First-principles data

Q: What does BEEF-vdW give for Ag3TaS3Te [R3m]?
A: The hole mass (harmonic mean over directions) is 0.778 m_e.

Task: estimate the r²SCAN result for Rb2NaCdF6 [Fm-3m] (remark: without LO-TO splitting).
Answer: highest zone-center phonon 440 cm⁻¹

Task: estimate the HSE result for TiNiPt5 [P4/mmm].
Answer: formation energy -0.47 eV per atom

Q: What does r²SCAN give for MgCd2Sb2 [P-3m1]?
A: The volume is 26.7 Å³ per atom.

Q: What does WC give for CdAsP [I212121]?
A: The calculated smallest direct gap is 1.047 eV.

Q: What does GGA-PBEsol give for CoNi3Cu2 [P2/m]?
A: The longitudinal speed of sound in a polycrystal is 5.895 km/s, the transverse speed of sound in a polycrystal is 3.063 km/s and the elastic Debye temperature is 463.6 K.

Task: estimate the GGA-PBEsol result for Ti2TaSi6 [C222].
Answer: formation energy -0.65 eV per atom

Q: What does r²SCAN give for Cs2I2S5O [Cm]?
A: The density is 3.645 g/cm³, the mean distance to the nearest neighbour is 2.455 Å, the lattice constant a is 12.67 Å, the lattice constant b is 7.522 Å, the lattice constant c is 8.229 Å and the β of the conventional cell is 126.1 °.